β-silicon nitride, B-on-N substitution (B_N), at the 2c position, 3 × Si at ⟨d⟩ = 1.73 Å by HSE06 (remark: the host's gap may be too narrow) -> transition level above valence band (+1/0) 0.79 eV, transition level below conduction band (+1/0) 4.98 eV, transition level above valence band (0/-1) 3.70 eV, transition level below conduction band (0/-1) 2.06 eV, transition level above valence band (-1/-2) 4.77 eV, transition level below conduction band (-1/-2) 0.99 eV
the gas-phase oxidative addition Ru(C2H5)Cp(CO) + SiH2Cl2 → Ru(SiH2Cl)(C2H5)CpCl(CO) by PBE0-D3(BJ)//ωB97X-D3(BJ) (remark: the same calculation in ωB97M-V missed its lab check on activation energies; part of the path wasn't followed, so the barrier may be higher) -> activation enthalpy at 298 K (from separated reactants, singlet path) 8.0 kJ/mol
bare a-InGaZnO4, surface In atom (bonded to 5 O; 3.6 Å below the adsorbate-free surface's top heavy atom) beside reacted (3-dimethylaminopropyl)dimethylindium (split into C6H15InN (on O) and CH3 (on In)), adsorbed at a surface density of 0.86 × 10¹⁴ per cm² by HSE06 ΔSCF on r²SCAN+rVV10 geometries (remark: its lab check passed, but had no case like this; one small patch, and a learned potential made the glass; its calibration, in a metal, may not carry over; other products may be lower) -> core-level In 3d5/2 binding energy (from the vacuum level of the adsorbate-free surface, calibrated to one measured line) 450.51 eV
wurtzite GaN (P63mc), Mg on Ga's site next to a vacancy of N, charge +1, spin 1/2, about Cs symmetry, nucleus: Ga with 3 N at 1.89 to 1.90 Å, with the most spin, mean of 2 alike by HSE06 (remark: this charge is never the stable one; the isotropic part lacks core polarization) -> principal ⁶⁹Ga hyperfine value (smallest in size) 60.4 MHz, principal ⁶⁹Ga hyperfine value (middle in size) 60.6 MHz, principal ⁶⁹Ga hyperfine value (largest in size) 156 MHz
isolated neutral H–Sr diatomic system, lowest-lying state found, measured from the free-atom dissociation limit by scalar-relativistic LDA (remark: not checked against measurements) -> interaction energy (1.2 Å apart) 4.530 eV, interaction energy (1.3 Å apart) 2.522 eV, interaction energy (1.4 Å apart) 1.061 eV, interaction energy (1.5 Å apart) 0.001 eV, interaction energy (1.6 Å apart) -0.756 eV
amorphous HfO2 with 6.7 OH per nm², reaction O-H* + MoCl5 → O-MoCl4* + HCl at a full inhibitor layer of aniline (bound by aniline + OH* → C6H6N* + H2O; 4.2 per nm²), 1.19 nm² cell by r²SCAN+rVV10 (remark: not checked against measurements; one patch of a glass that a learned potential made) -> transition-state energy (relative to the separated reactants) 1.63 eV, shift of the transition-state energy by the inhibitor (inhibited less uninhibited surface, each at its best site) 3.57 eV, reaction energy (from the separated reactants to the adsorbed products) 0.13 eV, reaction energy (from the separated reactants to the separated products) 0.56 eV
In–As bond oxidation in InCl2(H2O)-AsH2 (InAs cluster model) by aqueous H2O2, 3 additional explicit water molecules, 1 M etchant, stepwise oxidation by ωB97M-V/SMD//B3LYP-D4 (remark: this method missed its lab check; B3LYP-D4 and ωB97M-V disagree, so the saddle may be misplaced; probably too high, as this functional overestimates saddles with a long O-O bond; the metal has fewer neighbors than in many solids, so may react far more easily than its film; the metal may hold too few waters; ωB97M-V's barriers on metals are below measured ones) -> Gibbs energy barrier at 25 °C (largest rise from the reactants or any minimum reached first) 116.6 kJ/mol, log10 of the Eyring rate per bond in s⁻¹ (25 °C, 1 mol/L of etchant) -7.6
OH-terminated a-SiO2, 4.1 OH/nm², etch step (*O)2SiF(OH) + HF(g) → (*O)2SiF2 + H2O(g) (HF replacing OH), four-coordinate silicon site, initial bond distances 1.59 Å to fluorine and 1.59, 1.61 and 1.63 Å to oxygen, 1.45 nm² cell by transition-state theory on r²SCAN+rVV10 (remark: this method missed its lab check on barriers; one patch of a glass that a learned potential made; one site of one small amorphous model; the reference surface relaxed to a lower form; the surface is metastable, as it has a lower form) -> log10 of the rate of crossing the barrier in s⁻¹ (from the gas at 1 Torr, per free site, 25 °C) -3.5, log10 of the rate of crossing the barrier in s⁻¹ (from the gas at 1 Torr, per free site, 250 °C) -1.1, log10 of the rate of crossing the barrier in s⁻¹ (from the gas at 1 Torr, per free site, 600 °C) 0.3, log10 of the rate constant of crossing the barrier in s⁻¹ (from the adsorbed state, 25 °C) -1.8, log10 of the rate constant of crossing the barrier in s⁻¹ (from the adsorbed state, 250 °C) 4.1, log10 of the rate constant of crossing the barrier in s⁻¹ (from the adsorbed state, 600 °C) 7.2
clean Pt(111), reaction Ru(tmm)(CO)3 → Ru(tmm)(CO)2* + CO* (Ru(tmm)(CO)3 = tricarbonyl(trimethylenemethane)ruthenium) at a full inhibitor layer of ethanol (bound by EtOH → C2H5O* + ½ H2; 4.2 per nm²), less one molecule per cell,, 1.67 nm² supercell, gas pressure 10 Pa by transition-state theory on rev-vdW-DF2//r²SCAN+rVV10 (remark: not checked against measurements; from a constrained structure, not a true saddle; the product can fall back, so it assumes a further step that takes 1 s; the top may be a constrained point on the way into the layer; with estimated vibrations) -> log10 of the net rate per site in s⁻¹, ignoring competing reactions (150 °C) -12.9, log10 of the net rate per site in s⁻¹, ignoring competing reactions (250 °C) -13.0, log10 of the net rate per site in s⁻¹, ignoring competing reactions (350 °C) -13.1
N-covered Ru(0001) at a coverage of 15.9 N atoms/nm², starting from the clean surface, removal of one surface atom as Ru(g), A = 0.76 nm² per surface cell by rev-vdW-DF2//r²SCAN+rVV10 (remark: not checked against measurements; a rebuilt layer, which a real surface needn't reach; an upper bound) -> removal energy (at the easiest site found, with any ligands taken from the surface) 8.24 eV
SiO2/Si3N4, added Na atom (bonded to 6 O at 2.37 to 2.73 Å; 2.9 Å into the amorphous SiO2 from the interface) at interstitial Na (charge +1; 2.9 Å into the amorphous SiO2 from the interface) in a stack by HSE06 ΔSCF (remark: atoms' shifts narrowly missed their lab check; one small model of the interface) -> difference of the Na 1s binding energy from that of gaseous NaCl (the solid's counted from the valence band maximum of amorphous Si3N4, and the gas's from the vacuum level) -7.88 eV
one Rh atom on free-standing monolayer graphene with a single C vacancy at 4% biaxial stretching by HSE06+rVV10 on r²SCAN+rVV10 geometries (remark: not checked against measurements; leaving the opening costs more) -> barrier to pass through the sheet from where it lands 2.12 eV
gaseous ZnMe(NiPr2), name: (diisopropylamido)(methyl)zinc by ωB97M-V//ωB97X-D3(BJ) (remark: not checked against measurements) -> vertical ionization energy 7.28 eV, adiabatic ionization energy 7.05 eV
N out-diffusion at the Ni/Si-terminated NiSi(111) surface, axes b < a < c, the most weakly bound atom of an adsorbed layer of 5.2 N atoms/nm² (4 per cell), with the others left on the surface, from its most stable site up to 2.15 Å deep to that on the surface by BEEF-vdW + harmonic transition-state theory on rescaled rev-vdW-DF2 geometries and vibrations (remark: not checked against measurements; the layer reconstructs the surface, and other reconstructions may be lower) -> log10 of the rate constant in s⁻¹ (200 °C) 9.5, log10 of the rate constant in s⁻¹ (300 °C) 10.2, log10 of the rate constant in s⁻¹ (400 °C) 10.6
thin melt-and-quench Si3N4 overlayer on the (110) surface of CsCl-type RhAl, layer coverage 49 nm⁻², mean over 2 configurations, surface supercell area 100 Å² by r2SCAN (remark: a learned potential made the layer) -> mean Al-N bond length between added atoms and the substrate 1.98 Å, mean Al-Si bond length between added atoms and the substrate 2.72 Å, mean Rh-N bond length between added atoms and the substrate 2.20 Å, mean Rh-Si bond length between added atoms and the substrate 2.54 Å
α-AlF3, (11-20) surface, ligand transfer F* + HCl → Cl* + HF, which hands Cl to a top Al atom (originally bonded to 5 F), A = 1.39 nm² per surface cell by transition-state theory on RPBE//r²SCAN+rVV10 (remark: r2SCAN+rVV10 missed its lab check on barriers; a lower path may exist; the products lie above the transition state) -> log10 of the rate of crossing the barrier in s⁻¹ (from the gas at 1 Torr, per free site, 150 °C) -0.3, log10 of the rate of crossing the barrier in s⁻¹ (from the gas at 1 Torr, per free site, 250 °C) 0.2, log10 of the rate of crossing the barrier in s⁻¹ (from the gas at 1 Torr, per free site, 350 °C) 0.5, log10 of the rate constant of crossing the barrier in s⁻¹ (from the adsorbed state, 150 °C) 8.0, log10 of the rate constant of crossing the barrier in s⁻¹ (from the adsorbed state, 250 °C) 9.0, log10 of the rate constant of crossing the barrier in s⁻¹ (from the adsorbed state, 350 °C) 9.6
AsI⁻ + H dissociation channel of electron attachment to an isolated AsHI molecule by CCSD(T)//ωB97X-D3(BJ) (remark: not checked against measurements) -> thermochemical threshold energy at 0 K 1.22 eV
AlH2Cl* → AlHCl* + H* step on the Al-terminated γ-TiAl(110) slab by RPBE//rev-vdW-DF2 (remark: this method puts whole depositions too far uphill; a bond is so stretched that an adsorbate may be little more than its pieces) -> reaction energy (each species adsorbed separately) -0.29 eV
clean Mo(110), reaction MoO2Cl2 → MoO2Cl2* (between the inhibitors) at a full inhibitor layer of 1-hexyne (bound by BuCCH → C6H9* + ½ H2; 5.9 per nm²), less one molecule per cell,, slab cell with a surface area of 1.54 nm² by optB88-vdW//r²SCAN+rVV10 (remark: not checked against measurements; the top may be a constrained point on the way into the layer) -> transition-state energy (relative to the separated reactants) -0.24 eV, activation barrier (from the adsorbed state) 0.49 eV
the aqueous cleavage of the Si-Si bond of Si(SiH3)2(OH)-SiH3 (a cluster model of silicon) by F⁻ with NH4⁺, 3 further explicit waters, etchant at 1 mol/L, its parts already together, associative path by B3LYP-D4/C-PCM (remark: this method missed its lab check) -> Gibbs energy rise at 25 °C (between the two points that set ωB97M-V's barrier) 81.9 kJ/mol
amorphous Al2O3 film surface with an areal OH density of 7.2/nm², reaction O-H* + MoOCl4 → O-MoOCl3* + HCl at a full inhibitor layer of acetic acid (bound by AcOH + OH* → C2H3O2* + H2O; 5.4 per nm²), 1.11 nm² supercell, gas pressure 10 Pa by transition-state theory on HSE06-D3(BJ)//r²SCAN+rVV10 (remark: not checked against measurements; one patch of a glass that a learned potential made; the reference layer relaxed to a lower form; the slab has a lower form; with estimated vibrations) -> Arrhenius activation energy of the reaction from the adsorbed state (400 °C) 3.08 eV, log10 of the rate constant of the reaction from the adsorbed state in s⁻¹ (400 °C) -9.9, log10 of the reverse rate constant in s⁻¹ (400 °C) 0.8, Arrhenius activation energy of desorption of the gaseous product (400 °C) 0.26 eV, log10 of the rate constant of desorption of the gaseous product in s⁻¹ (400 °C) 12.3, log10 of the reaction probability per collision (400 °C) -20.3
TiP-type HfAs, r2SCAN-relaxed structure by LAK + Boltzmann transport with a constant mean free path (remark: not checked against measurements) -> transverse orbital magnetoresistance Δρ/ρ (averaged over three axes, with field times mean free path at 100 T nm) 4.7 %, transverse orbital magnetoresistance Δρ/ρ (averaged over three axes, with field times mean free path at 1000 T nm) 120 %, longitudinal orbital magnetoresistance Δρ/ρ (averaged over three axes, with field times mean free path at 100 T nm) 2.6 %, longitudinal orbital magnetoresistance Δρ/ρ (averaged over three axes, with field times mean free path at 1000 T nm) 38 %
bare AlN(10-10) surface, ordered monolayer of the thiol C12H26S (R-SH → RS* + H*, R = dodecyl, H* on a surface anion), Γ = 2.59 molecules nm⁻², 2/cell by rev-vdW-DF2 (remark: this kind of calculation missed its lab check; such tilts were far too large) -> mean tilt of the tails from the surface normal 63 degrees
bimolecular surface step from Al(N(CH3)2)2* + TaBr5* to Al(N(CH3)2)2Br* + TaBr4* on Al3Ta(110) terminated by Al atoms by rev-vdW-DF2 (remark: this method puts whole depositions too far uphill) -> reaction energy (each species adsorbed separately) -1.76 eV